Calculated properties

Within DFT-HSE06, interstitial W in wurtzite GaN in P63mc (charge +1, spin 1/2, about Cs symmetry, nucleus: W with 3 N at 1.81 to 2.16 Å and 4 Ga at 2.34 to 2.71 Å, part of the defect and with the most spin) (remark: transition-metal guests' couplings missed their lab check; much of the isotropic part may be the PAW potential's error; the PAW potential made test molecules' isotropic parts too large; the orbital term is left out, and may be large; the isotropic part lacks core polarization; in a test radical the isotropic part was over 25% off the all-electron value) is found to have a principal ¹⁸³W hyperfine value (smallest in size) of 2.10 MHz, a principal ¹⁸³W hyperfine value (middle in size) of -24.8 MHz and a principal ¹⁸³W hyperfine value (largest in size) of -37.0 MHz.
The W–Zr complex (W_Hf–Zr_Hf) in m-HfO₂ (charge +1, spin 1/2, about C1 symmetry, nucleus: W with 7 O at 1.91 to 2.21 Å, part of the defect and with the most spin) was studied in DFT-HSE06 (remark: transition-metal guests' couplings missed their lab check; much of the isotropic part may be the PAW potential's error; the PAW potential made test molecules' isotropic parts too large; the orbital term is left out, and may be large; the isotropic part lacks core polarization; in a test radical the isotropic part was over 25% off the all-electron value), where its principal ¹⁸³W hyperfine value (smallest in size) equals -99.7 MHz, its principal ¹⁸³W hyperfine value (middle in size) equals -198 MHz and its principal ¹⁸³W hyperfine value (largest in size) equals -227 MHz.